compound & symmetry & system & functional & WF [eV] \\
\hline
Ir$_{6}$TaEr (113) & P4/mmm & - & r2SCAN & 4.5 \\
NbTi$_{2}$AgTe$_{6}$ (31$\bar{2}$) & C2/m & - & r2SCAN & 4.8 \\
AlGaIr$_{2}$ (102) & P4/mmm & - & PBEsol & 5.1 \\
Hf$_{3}$P (110) & I$\bar{4}$ & - & r2SCAN & 3.3 \\
hexagonal ErIr3B2 & P6/mmm & (21-31)-oriented surface & r2SCAN & 4.5 \\
ErPt6Ga & P4/mmm & (112) surface & r2SCAN & 4.8 \\
W$_{9}$Nb (102) & P2/m & - & r2SCAN & 4.5 \\
W$_{3}$Zr$_{2}$Si (100) & P4$_{3}$32 & - & r2SCAN & 3.8 \\